Calculated properties

CsBiCdBr6 in P312; r²SCAN+rVV10; energy above hull 46 meV/atom; cohesive energy 2.67 eV/atom; density 4.28 g/cm³; formation energy with spin-orbit coupling -1.120 eV/atom